First-principles data

[r2SCAN+rVV10] Zn2Ca3Sb4 (C2/m, monoclinic): small-sphere absorption in water over the 400–700 nm range = 11 μm²/μm³, small-sphere absorption in water over the 700–1350 nm range = 4.8 μm²/μm³
[r²SCAN] IrRh3Ca2Ge4 (P-4m2, tetragonal): small-sphere absorption in water over the 400–700 nm range = 18 μm²/μm³, small-sphere absorption in water over the 700–1350 nm range = 6.6 μm²/μm³